[derived from r2SCAN, and from the RPA on the lowest face (on RPBE's orbitals, with r2SCAN's relaxation)] Zr3Al (I4/mmm, tetragonal): ratio of shear modulus times atomic spacing to surface energy by the RPA = 7.6
[derived from r2SCAN, and from the RPA on the lowest face (on RPBE's orbitals, with r2SCAN's relaxation)] Co2GeSi (P21): ratio of shear modulus times atomic spacing to surface energy by the RPA = 13.8